Formula & Space group & System & Functional & Remark & Result \\
\hline
K$_{2}$TiTeO$_{6}$ & R3, no. 146 & - & HSE & - & calculated direct gap E$_{g}$^dir 4.23 eV; calculated SOC-corrected band gap 4.19 eV; density 3.93 g/cm³; energy above the convex hull of competing phases -10 meV/atom \\
MgZn$_{2}$Se$_{3}$ & Imm2, no. 44 & (010) slab & the study of adsorption in HSE06 (starting from r2SCAN+rVV10's structures) & - & E$_{ads}$(O) from HSE06 2.03 eV; E$_{ads}$(S) from HSE06 0.95 eV; oxygen adsorption energy minus sulfur adsorption energy with the HSE06 hybrid functional 1.09 eV \\
Rh3Pt & I4/mmm & - & r²SCAN & - & density 14.83 g/cm³; energy above the convex hull of competing phases -1 meV/atom; cohesive energy E$_{c}$ 5.52 eV atom⁻¹; N(E$_{F}$) 1.42 per eV per atom \\
Cu$_{27}$Se$_{20}$ & R3m, no. 160 & - & r2SCAN+rVV10 & - & formation enthalpy -0.1 eV atom⁻¹ \\
PbSnTe$_{2}$ & P4/mmm, no. 123 & N$_{\mathrm{i}}$ & the study of a defect (r2SCAN+rVV10, against HSE06's band edges) & - & mid-gap defect formation energy in the most favourable chemical-potential limit 2.38 eV; interstitial E$_{f}$ at E$_{F}$ = E$_{g}$/2 (elemental chemical potential) 1.35 eV \\
alpha-nickel(II) orthosilicate & - & (100) slab & PET-MAD, on structures that it relaxed and DFT didn't & on (100), next to Ni & CH$_{4}$ dissociation barrier starting from the gas-phase molecule, with energies and relaxed structures from a machine-learned interatomic potential 0.653 eV; activation energy for CH$_{4}$* dissociation (ML potential energies and geometries) 0.92 eV; CH$_{4}$ dissociation TS energy from a machine-learning potential on structures it optimized 0.65 eV; CH$_{4}$ dissociation final-state energy E$_{FS}$ (adjacent fragments, ML potential energies and geometries) 0.56 eV \\
LuSc$_{2}$N$_{3}$ & Immm, no. 71 & - & HSE & - & calculated bandgap energy 0.8 eV \\
Sc$_{2}$Au$_{2}$Sn & P4/mbm, no. 127 & (210) slab & r²SCAN & - & workfunction 4.3 eV \\